[HSE06 hybrid DFT] W2Nb [Cmmm], on the lattice of W2Mo: density of states within about 0.2 eV of the Fermi level = 0.359 states/eV per atom
[r2SCAN+SOC] NbB2 [Pmmn]: formation energy = -0.26 eV/atom [experimental value: NbB2 (P6/mmm): formation enthalpy -59 kcal/mol (298 K)]
[GGA-PBEsol] LiTlCl2 [Cmcm]: electron effective mass = 0.54 m_e
[PBE0] NaAsH2 [Cm]: volume = 16.9 Å³/atom